Calculated properties

formula	symmetry	functional	result
Y6SnP2S3	C2/m	DFT (r2SCAN)	abs. cross section per particle volume (small sphere in water, 400–700 nm) 17 μm²/μm³; abs. cross section per particle volume (small sphere in water, 700–1350 nm) 15 μm²/μm³
Li3USn2Se6	C2/m	DFT (r2SCAN)	formation energy -1.09 eV per atom